Simulation summary

| Compound | Symmetry | System | Method | Remark | Result |
|---|---|---|---|---|---|
| single Rh adatom on free-standing pristine graphene under 2% biaxial tensile strain | - | - | rev-vdW-DF2 on r²SCAN+rVV10 geometries | not checked against measurements | barrier to pass through the sheet from where it lands 8.05 eV |
| Mn at the coincidence-site-lattice interface Ru(0001)/β-Si3N4(0001) | - | areal solute density 1/1.58 nm⁻², commensurate 25:3 surface cells, θ = 30°, ε(Si3N4) = 2.6%, 2.6% | r²SCAN | this method missed its lab check; an idealized interface, with no sites tried inside the Si3N4 | Rice-Wang change in the work of separation per solute atom (negative if embrittling) (solute on the Ru fracture surface) 0.07 eV; change in the work of separation per area (solute on the Ru fracture surface) 0.01 J/m² |
| anatase (TiO2) | - | Fe on the Ti site (FeTi), charge +1, spin 3/2, about D2d symmetry, nucleus: Ti with 6 O at 1.91 to 2.01 Å, 3.8 Å from the atom with the most spin, mean of 4 alike | PBEsol on HSE06 geometries | a lower, rearranged state exists | net spin on the atom (in its Voronoi cell) 0.005 electrons |
| the reaction SiH2SiH2* → 2 SiH2* on Ni/Si-terminated NiSi(111) | - | - | rev-vdW-DF2 | - | Si-Si distance in the transition state (breaking bond) 2.97 Å; magnitude of the transition state's imaginary frequency (rigid slab) 70 cm-1; net Bader charge on the adsorbate in the transition state 0.23 e; zero-point correction to the forward barrier -0.02 eV |
| gaseous BaI | - | name: barium monoiodide | ωB97X-D3(BJ) | the neutral has a lower form | zero-point energy 0.012 eV; harmonic wavenumber 194 cm-1 |
| an N vacancy near the interface of pseudomorphic Al0.25Ga0.75N on GaN(0001) | - | 1.6 Å into the GaN from interface 1, the Ga face, (0001), of GaN against Al0.25Ga0.75N, at a site bonded to 4 Ga | HSE | one site in one model; this method missed its lab check | effective correlation energy U (charge +2) -0.09 eV; effective correlation energy U (charge +1) 2.67 eV; effective correlation energy U (charge 0) 0.07 eV |
| the reaction SiH3CH3* → CH3* + SiH3* on Si-terminated C54-TiSi2(111) | - | - | harmonic transition-state theory on RPBE//rev-vdW-DF2 | - | log10 of the backward rate constant in s⁻¹ (300 °C, per site at unit coverages) 6.4; log10 of the reaction probability per collision from the gas (300 °C) -13.3 |
| amorphous In-Ga-Zn oxide (In:Ga:Zn = 3:1:2) | - | O atom (neighbours Ga at 1.90 Å (which has 5 O), In at 2.04 Å (5 O), In at 2.20 Å (6 O)), defect-free, quenched sample 2 | r²SCAN | not checked against measurements; a learned potential made the glass | initial-state O 1s binding-energy shift (relative to its element's mean in the defect-free film) -0.31 eV |
| β-Si3N4(0001) with 6.0 NH2 and 6.0 NH per nm² | - | band of the symmetric N-H stretch of NH2 bonded to Si (one mode per cell) at the reacting site after the step N-H* + MoF6 → N-MoF5* + HF, 1.5 nm² cell | r²SCAN+rVV10 | such values missed their lab check in r2SCAN+rVV10; the product may have lower forms | harmonic wavenumber 3505 cm-1; anharmonic wavenumber (Morse estimate) 3348 cm-1; harmonic wavenumber with D in place of H 2535 cm-1 |
| amorphous In-Ga-Zn oxide (In:Ga:Zn = 10:1:1) | - | O atom (neighbours Ga at 1.88 Å (which has 5 O), In at 2.18 Å (5 O), In at 2.31 Å (7 O); 2.91 Å from the defect) at an O vacancy holding two H (charge 0; as two H on metals; the missing O was bonded to 3 In and 1 Zn; nearest metals In at 2.1 Å, In at 2.2 Å, Zn at 2.3 Å, In at 3.1 Å and In at 3.2 Å) | LAK ΔSCF on r²SCAN geometries | not checked against measurements; a learned potential made the glass | core-level O 1s binding-energy shift (relative to its element's mean in the defect-free film) -0.70 eV |
| a-Ta2O5 | - | reaction Ta-O + NH3 → Ta-NH2 + H-O of one molecule with one Ta-O bond, single 2.04 Å bond picked for low TS energy, attacked Ta 6-fold coordinated by O, leaving O 2-fold coordinated by Ta, bond angle at that O 110° | rev-vdW-DF2 on r²SCAN+rVV10 geometries | barely checked against measurements; a learned potential made the glass; other bonds change too; probably about 0.2 eV too low, to judge by coupled cluster on molecules; the search is unsure in glasses with a metal; includes the molecule's move from another atom, where it may react more easily; the attacked bond doesn't fully break | activation barrier (from the molecule's lowest state beside the bond) 0.89 eV |
| Ru(0001) (clean surface) | - | surface Ru atom (bonded to 9 Ru, and to 2 C of the adsorbate; level with the adsorbate-free surface's top heavy atom) beside reacted PhSH (split into C6H5S (on Ru) and H (on Ru)), adsorption density 0.99 nm⁻² | r²SCAN on r²SCAN+rVV10 geometries | other products may be lower | Bader charge of Ru (ground state) 0.10 e; Bader charge of Ru (with the core hole, counting its charge) -0.20 e |
| monoclinic HfO2 | P2_1/c, no. 14 | N on the O site (NO), O site type: 3 × Hf at mean 2.08 Å, spin polarization 0 μB at q = +3 and 1 μB at q = +2, metastable minimum used for q = +3 | HSE | one charge is never the lowest (negative U); a lower electronic state was found; the host also self-traps holes; such barriers missed their lab check, and real ones can be far lower | classical capture barrier from the configuration-coordinate curves (hole capture at charge +2) 0.14 eV; Marcus capture barrier (hole capture at charge +2) 0.14 eV |
| amorphous In-Ga-Zn oxide (In:Ga:Zn = 1:3:6) | - | O atom (bonded to 1 Ga and 3 Zn at 1.90 to 2.22 Å), defect-free, quenched sample 4 | HSE06 on r²SCAN geometries | such values missed their lab check; a learned potential made the glass | quadrupole coupling C_Q of ¹⁷O -2.80 MHz |
| c-In2O3 | - | Ge-Si pair (GeIn–SiIn), defect charge +2, In site with CN = 6, host d(In–O) = 2.13–2.23 Å | r²SCAN | such values missed their lab check | initial-state O 1s binding-energy shift from the perfect crystal (one atom 2.8 Å from the defect's centre) 0.78 eV; initial-state O 1s binding-energy shift from the perfect crystal (one atom 3.3 Å from the defect's centre) 0.89 eV; initial-state O 1s binding-energy shift from the perfect crystal (one atom 3.4 Å from the defect's centre) 0.88 eV; initial-state O 1s binding-energy shift from the perfect crystal (one atom 3.5 Å from the defect's centre) 1.01 eV; initial-state O 1s binding-energy shift from the perfect crystal (one atom 4.2 Å from the defect's centre) -0.15 eV |
| organosilicate glass (SiCOH) with one methyl group to each Si (modelled as Si22C22O33H66) | - | one HF molecule, at one cell's bottleneck, centred 0.51 Å from the nearest atom of the undisturbed glass, closest contact H to O 1.57 Å | transition-state theory on r²SCAN+rVV10 | not checked against measurements; the glass is a bond-switching model; a lower path may be missing; uncertain by an order of magnitude or more; a real film may be far more permeable | log10 of the permeability in mol/(m s Pa) (that cell's, dilute gas, 200 °C) -13.3; log10 of the permeability in mol/(m s Pa) (that cell's, dilute gas, 400 °C) -13.6 |
| the aqueous cleavage of the Ge-Ge bond of GeH2(OH)-GeH3 (a cluster model of germanium) by HF | - | 3 further explicit waters, etchant at 1 mol/L, associative path | r²SCAN-D4/SMD//B3LYP-D4 | this method missed its lab check; no saddle was found, so a constrained structure stands in for it; in ωB97M-V/SMD it lies below a neighboring minimum, so is no barrier from that side | Gibbs energy of the second transition state relative to the separated reactants (Ge-Ge breaks, 25 °C) 134.3 kJ/mol |
| cubic Laves phase Al2Lu | - | grain-boundary-free, perfectly rough surfaces (p = 0), orientationally averaged | r²SCAN+SOC + a Boltzmann size-effect model | not checked against measurements; its bulk resistivity comes from a calculation that missed its lab check | thin-film resistivity at 295 K (5 nm thick) 35.6 μΩ cm; thin-film resistivity at 295 K (10 nm thick) 28.3 μΩ cm; thin-film resistivity at 295 K (20 nm thick) 24.5 μΩ cm; thin-film resistivity at 295 K (50 nm thick) 22.2 μΩ cm |
| H-doped bcc Mo Σ75 (3 -4 0)/(2 -11 10) 52.2° asymmetric GB | - | most stable arrangement found, 2.69 solute atoms per nm² | r²SCAN | not checked against measurements | segregation energy from its most stable site in bulk Mo (negative if bound) (mean per solute atom) -0.88 eV |
| isolated Al⁰–Sn⁰ atom pair | - | head-on approach along the lowest potential curve found, at the stated c.m. energy | scalar-relativistic r²SCAN | not checked against measurements | distance of closest approach (at 1 eV) 1.945 Å; distance of closest approach (at 3 eV) 1.817 Å; distance of closest approach (at 10 eV) 1.585 Å; distance of closest approach (at 30 eV) 1.310 Å; distance of closest approach (at 100 eV) 1.017 Å; distance of closest approach (at 300 eV) 0.783 Å |
| aqueous oxidation of the Si-H bond of Si(SiH3)2F-H (a cluster model of silicon) by H2O2 with HF | - | extra explicit H2O: 3, etchant: 1 M and preassociated, oxidation: single-step | DLPNO-CCSD(T)/CBS//B3LYP-D4 plus ωB97M-V/SMD solvation | this method missed its lab check | Gibbs energy of the reactant complex relative to the separated reactants (25 °C) 27.5 kJ/mol; Gibbs energy of the transition state relative to the separated reactants (Si-O forms, H-O forms, Si-H breaks, O-O breaks and 4 H transfers, 25 °C) 107.0 kJ/mol; Gibbs energy of the product complex relative to the separated reactants (25 °C) -432.3 kJ/mol |
| gas-phase reaction ZnCl(OiPr) → Zn(OiPr) + Cl | - | - | r²SCAN-D4//PBE0-D3(BJ) | - | bond dissociation enthalpy at 298 K 433.5 kJ/mol |
| gaseous GaH(NH2) | - | name: amidohydridogallium | ωB97M-V without VV10//ωB97X-D3(BJ) | - | dipole moment 0.74 D |
| amorphous HfOF2 | - | reaction HfBr2* + 2 F* → Hf vacancy + HfF2Br2(g) at a top Hf atom (originally bonded to 6 F), surface unit cell of 1.39 nm² | rev-vdW-DF2//r²SCAN+rVV10 | not checked against measurements; one site of one small amorphous model | desorption energy of the etch product 2.17 eV |